Computed values

Crystal, Symmetry, Case, Functional, Remark, Result, observed
trigonal InGa2Al3N6, P3m1, (0001) in-plane biaxial strain of -2.25%, MS2, -, calculated min. direct gap 1.110 eV, -
Ti3Zn5, Pmmm, -, PET-OMat-S (machine-learned potential), -, cell volume per atom 15 Å3/atom, -
tetragonal Cu8Ru, I4/mmm, -, MACE-MPA-0 (machine-learned potential), -, arithmetic mean of the Voigt and Reuss shear moduli 52.37 GPa; Young's modulus E in the Hill approximation 140.2 GPa; elastic stiffness c11 233.8 GPa; elastic stiffness c12 77.52 GPa; elastic stiffness c13 129.0 GPa; elastic stiffness c33 166.6 GPa, -
ilmenite NiTiO3, -, -, vdW-DF-cx, doubtful: it includes the strain energy of another functional's geometry, ΔH_f -2.3 eV atom⁻¹, formation enthalpy = -1202.4 kJ/mol (298 K)
cubic MoMnRuZn, F-43m, -, rVV10, -, total magnetic moment per atom 0.2 μ_B/atom, -
triclinic C9H7As3, P-1, P = 4 GPa, r2SCAN+D3(BJ), -, cell volume per atom 11 Å3/atom, -
monoclinic InAlS2, Cm, -, PET-OMAD-S (machine-learned potential), -, ΔH_f -0.8 eV atom⁻¹, -
SrMg4Ge3, P4/mmm, -, HSE06 hybrid DFT, without LO-TO splitting, highest phonon wavenumber at q = 0 (without LO–TO splitting) 314 cm-1, -